Simulation summary

We ran r2SCAN on a (10-2) slab of PtNiLa2O6 (P2_1/c, No. 14) and found that its surface formation energy is 1.47 J m⁻².
When KTh2N3 (P-3m1) is calculated with r2SCAN, the E_f is -1.45 eV/atom.